Computed values

SCAN+rVV10 predicts that Ga₃Al₂N₃SbAs (Cm) (remark: doubtful: it includes the strain energy of another functional's geometry) has a mixing energy relative to Ga₃Al₂N₃As₂ and Ga₃Al₂N₃Sb₂ in the Cm structure of 71.71 meV atom⁻¹.